Calculated properties

| compound | symmetry | system | functional | remark | result |
|---|---|---|---|---|---|
| LiAlO2 | P41212 | (001) surface, 9.4 Å film | PET-MAD-S 1.6 (machine-learned potential) | - | surface energy σ 1.83 J/m^2 |
| hexagonal Mo5Si3 | - | niobium on the molybdenum site (NbMo) (15-fold site), 1 in 20 | LAK | doubtful: it includes the strain energy of another functional's geometry | substitutional energy -0.81 eV |